Q: What does DFT-r2SCAN give for rhombohedral Al2ZnPt4La (space group R-3m, no. 166)?
A: The width of the hyperbolic frequency range is 0.00 eV and the absorptive part ε2 of the interband dielectric function averaged from 800 to 2500 nm is 39.

Task: estimate the DFT-r2SCAN result for hexagonal Zn6Mg6Ca (space group P6/mmm, no. 191).
Answer: width of the hyperbolic frequency range 0.00 eV and absorptive part ε2 of the interband dielectric function averaged from 800 to 2500 nm 69